First-principles data

[HSE06 on r2SCAN geometries] amorphous indium gallium zinc oxide with an atomic ratio of In:Ga:Zn = 1:3:2, Zn atom (bonded to 4 O; 2.35 Å from the defect) at interstitial H (charge +1; as a hydroxyl; nearest metals Zn at 2.2 Å, Zn at 2.4 Å, Ga at 2.4 Å, Zn at 2.5 Å and Zn at 2.5 Å) (remark: such values missed their lab check; a learned potential made the glass): quadrupole coupling C_Q of ⁶⁷Zn = -7.0 MHz
[ωB97M-V without VV10//ωB97X-D3(BJ)] gaseous MoCl(OH), name: chloro(hydroxo)molybdenum (remark: not checked against measurements): mean static electronic polarizability = 9.54 Å³
[ωB97M(2)//PBE0-D3(BJ)] gas-phase reaction NbI4 → NbI3 + I (remark: not checked against measurements): reaction enthalpy at 298 K = 279.0 kJ/mol
[PBEsol on HSE06 geometries] Si(001)-supported HfO2/SiO2 containing La dopants, mean line of the regular Si atoms inside the Si in a stack (remark: one small model of the interface; the frozen core made Si's shifts 12% too large in test molecules): standard deviation over atoms of the initial-state Si 2p shift = 0.07 eV
[r2SCAN+rVV10] a-SiO2 with a surface OH coverage of 4.1 per nm², reaction O-H* + InCp → O-In* + CpH (InCp = (cyclopentadienyl)indium) at a full inhibitor layer of (dimethylamino)trimethylsilane (bound by SiMe3(NMe2) + H* → SiC3H9* + C2H7N; 2.8 per nm²), less one molecule per cell,, slab cell with a surface area of 1.45 nm² (remark: not checked against measurements; one patch of a glass that a learned potential made; the slab has a lower form): transition-state energy (relative to the separated reactants) = 0.32 eV, activation barrier (from the adsorbed state) = 0.90 eV, shift of the transition-state energy by the inhibitor (inhibited less uninhibited surface, each at its best site) = 0.33 eV, reaction energy (from the separated reactants to the adsorbed products) = -0.28 eV, reaction energy (from the separated reactants to the separated products) = 0.22 eV
[ωB97M-V//ωB97X-D3(BJ)] gas-phase dissociative ionization e⁻ + GaH2(SiMe3) → GaH2⁺ + SiMe3 + 2 e⁻ (remark: not checked against measurements): thermochemical threshold energy at 0 K = 9.94 eV
[RPBE] pseudomorphic Rh on bare TiN(111), ending in Ti (remark: the same calculation in r2SCAN+rVV10 missed its lab check on wetting; the slab's magnetism may be an artefact): energy per atom to add monolayer 1 from the unstrained bulk metal (negative if it wets) = -1.01 eV, energy per atom to add monolayer 2 from the unstrained bulk metal = 0.73 eV, energy per atom to add monolayer 3 from the unstrained bulk metal = 0.22 eV, change in surface energy from the first monolayer, against the bulk metal = -2.10 J/m², binding energy per atom of the first monolayer against free atoms (positive if bound) = 6.00 eV
[r2SCAN+rVV10] ZrO2(-111) (monoclinic, clean surface), C atom (in C2H6N; bonded to 3 H and N; one of 2 alike) of the adsorbed product of the step Hf(NMe2)4 → Hf(NMe2)3* + NMe2*, coverage = 0.75/nm2 (remark: the product may have lower forms): shortest bond length C-H = 1.09 Å, longest bond length C-H = 1.10 Å, bond length C-N = 1.45 Å, height above the adsorbate-free surface's top heavy atom = 2.1 Å